According to ωB97M-V//r2SCAN+rVV10, the reaction Ti* + NbCl5(g) → [1 Nb in Ti's place, with 1 Cl adsorbed]* + TiCl4(g) at a top Ti atom (originally bonded to 5 O) on bare anatase TiO2(101) (surface area of 1.55 nm² per cell) (remark: not checked against measurements) has a reaction energy of the conversion of -1.01 eV.
According to r2SCAN+rVV10, the reaction Sc* + TaCl5(g) → [1 Ta in Sc's place, with 2 Cl adsorbed]* + ScCl3(g) at a top Sc atom (originally bonded to 5 O) on bare bixbyite-type Sc2O3(111) (surface area of 1.67 nm² per cell) (remark: not checked against measurements) has a reaction energy of the conversion of -3.46 eV.